{"formula": "cubic Cd6O8Pt", "sg": "Fm-3m", "xc": "HSE06", "maximum directional lattice thermal conductivity κ_lat at T = 300 K (BTE with HSE06 force constants) [W m⁻¹ K⁻¹]": 4.70}